r2SCAN predicts that the Cr-Ir compound CrIr7 (space group Fm-3m) has a density of 20.64 g/cc, a signed distance to the hull of all other phases (positive above) of 6 meV per atom, a cohesive energy (E_coh) of 6.80 eV per atom and a density of states at the Fermi energy of 0.68 per eV per atom.
r2SCAN predicts that L21 AlNbRu2 has a density of 9.18 g/cc, a signed distance to the hull of all other phases (positive above) of -185 meV per atom, a cohesive energy (E_coh) of 6.40 eV per atom and a density of states at the Fermi energy of 0.04 per eV per atom.